Simulation summary

binary-encounter-Bethe (BEB) theory on G0W0 levels//ωB97X-D3(BJ) gives gaseous W(CO)2(NO) (name: dicarbonyl(nitrosyl)tungsten) (remark: not checked against measurements) a total electron-impact ionization cross section at 50 eV of 15.0 Å², a total electron-impact ionization cross section at 70 eV of 16.1 Å², a total electron-impact ionization cross section at 100 eV of 16.0 Å², a total electron-impact ionization cross section at 200 eV of 13.2 Å², a total electron-impact ionization cross section at 500 eV of 7.99 Å² and a total electron-impact ionization cross section at 1000 eV of 4.92 Å².